r2SCAN+rVV10 with HSE06 band edges run on Bi₂O₂S(110) [Pnnm]/CaUO₄(011̄2) [R3̄m] (remark: this method missed its lab check) finished: conduction-band offset (Bi₂O₂S minus CaUO₄) = -0.05 eV
r2SCAN with HSE06 band edges run on Hf₇Ca₂O₁₆ in #148, Nb replacing Hf, site 3a at 0 0 0 (remark: further charges may be stable) finished: FWHM at 300 K of the luminescence from hole capture by a centre of charge 0 = 0.71 eV
DFT-r2SCAN run on O₇₁.₄₃Ta₂₈.₅₇ glass, Ag replacing Ta, mean over sites, Fermi level at the valence band's top, against fcc Ag and bcc Ta (remark: the same calculation in HSE06 failed its lab check; a learned potential made the glass) finished: formation energy in charge state -1 = 13.03 eV, formation energy in charge state -2 = 14.08 eV, formation energy in charge state -3 = 15.54 eV, formation energy in charge state -4 = 17.41 eV
G0W0 from r2SCAN, plus r2SCAN's shift by spin-orbit coupling run on Ag₂KSbS₄ in #121, on the r2SCAN+rVV10 structure finished: calculated energy gap = 1.58 eV
r2SCAN+U run on MnCaP₄O₁₂ in #15, at 300 K finished: κph ∥ a = 1.1 W m-1 K-1, LTC along the b-axis = 1.4 W m-1 K-1, LTC along the c-axis = 1.2 W m-1 K-1
DFT-r2SCAN run on In₂IrNiMg₄ in #187 finished: modulus of the iridium nuclear quadrupole coupling e²Qq/h = 27.8 MHz, frequency of the uppermost Ir NQR line = 13.9 MHz
DFT-r2SCAN run on V5Ru2Ir in I4/mmm, 193Ir Mössbauer spectrum finished: Ir Mössbauer ΔEQ = 1.78 mm/s, Vzz(Ir) = 11.5 ×10²¹ V/m², iridium electric field gradient (EFG) asymmetry parameter = 0.00
r2SCAN with spin–orbit coupling run on NiCo₃La₂P₄ in #115 finished: orbital magnetic moment of lanthanum with spins along c = -0.005 μB, orbital moment μL of La for spins parallel to the a axis = -0.004 μB